DFT results

[r2SCAN+D3(BJ)] lithium lutetium yttrium selenide Li2LuYSe4 (P2/m) (remark: doubtful: it includes the strain energy of another functional's geometry): E_f = -1.96 eV/atom
[rVV10] In6Te3SeS2 (P1): E_f = -0.40 eV/atom
[PET-OMat-S (machine-learned potential)] V2NiSi2 (P4/mbm): E_f = -0.45 eV/atom
[PBEsol] intermetallic LiAg (R-3m): E_f = -0.15 eV/atom